Task: estimate the r²SCAN result for AgPd3 [Pmm2].
Answer: saturation magnetisation μ_0M_s 0.044 T and degree of spin polarisation at the Fermi energy -17 %

Q: What does r²SCAN give for Cu8S8Sn [P-4m2]?
A: The 3d-projected local density of states at the Fermi level per eV per copper atom is 0.63, the 5s-projected local density of states at the Fermi level per eV per tin atom is 0.019, the 5p-projected local density of states at the Fermi level per eV per tin atom is 0.057 and the 3p-projected local density of states at the Fermi level per eV per sulfur atom is 0.70.

Q: What does r2SCAN+U give for FeRhNbO6 [P42nm]?
A: The principal EFG component Vzz at the Fe site is -2.70 ×10²¹ V/m², the Fe quadrupolar asymmetry parameter ηQ is 0.96, the principal EFG component Vzz at the Rh site is -13.9 ×10²¹ V/m², the Rh quadrupolar asymmetry parameter ηQ is 0.13, the principal EFG component Vzz at the Nb site is 4.68 ×10²¹ V/m² and the Nb quadrupolar asymmetry parameter ηQ is 0.01.

Task: estimate the r²SCAN result for Ga4Ta3Zr2 [P21/c].
Answer: density of states at the Fermi energy including spin-orbit interaction 0.50 per eV per atom

Q: What does r²SCAN give for NNbTi3 [Pm-3m]?
A: The real part of the dielectric constant at a wavelength of 633 nm is 1.7 and the imaginary part of the dielectric function at 633 nm is 23.

Q: What does r2SCAN+rVV10 give for Y3GaTe6 [Cmc21]?
A: The electron effective mass along the c axis is 0.42 m_e, the electron effective mass along a is 0.68 m_e and the electron effective mass along b is 0.74 m_e.

Task: estimate the r²SCAN result for La4Ag [I4/mmm].
Answer: magnetization M 0.22 μB/atom

Task: estimate the r²SCAN result for PtRh6V2 [C2/m].
Answer: volume-specific absorption cross-section σ_abs/V of a small sphere in H₂O (400–700 nm) 6.1 μm²/μm³ and volume-specific absorption cross-section σ_abs/V of a small sphere in H₂O (700–1350 nm) 2.0 μm²/μm³